DFT results

CrZrSbO6 in P-31c, (2-1-14) surface / r2SCAN+U / surface energy 1.51 J/m²
ordered GaTe0.5Se0.5 in P6_3mc / r2SCAN+D4 / total magnetic moment per atom 0.00 μB per atom
KBe4As3 in P4/mmm, (001) slab / r²SCAN / ionization potential 1.30 eV
ordered Hf0.5Ti0.5Nb in F-43m / r²SCAN / largest atomic magnetic moment 1.12 μB / magnetization 0.23 T / magnitude of the spin polarisation of the Fermi-level density of states 32 % / FM stabilisation energy against the most favourable competing order 74 meV per magnetic atom
CaYHf2N4 in P2/m / r2SCAN, for the best-conducting or the mean polarisation / energy of the lowest-lying plasmon mode for the most conducting or the mean polarization 1.85 eV
V4MoC4 in I4/m, (130) slab / r²SCAN / surface energy 1.93 J/m²
Cr4C3N in P-6m2, spin-orbit: if heavy / r²SCAN / minimum over directions of the phonon-limited resistivity ρ at 300 K (r2SCAN, with SOC correction if any) 5.68 uOhm cm / resistivity anisotropy ρ_max/ρ_min (r2SCAN, with any spin-orbit correction) 1.69 / phonon-limited resistivity at 77 K from the Ziman formula (r2SCAN, including any spin-orbit correction) 0.14 uOhm cm / phonon-limited TCR at 300 K (r2SCAN, including any SOC correction) 0.561 % per K / electron transport relaxation time τtr at 300 K (Drude model, r2SCAN, incl. any SOC correction) 52.3 fs / plasma energy ħω_p calculated with r2SCAN, including any SOC shift 3.46 eV
BiGa2O4 in I4_1/amd / r2SCAN, for the best-conducting or the mean polarisation / energy of the lowest-lying plasmon mode for the most conducting or the mean polarization 2.12 eV